| Crystal | Symmetry | Functional | Effective mass of electrons [m_e] |
|---|---|---|---|
| RbAgTe | P-6m2 | HSE | 0.13 |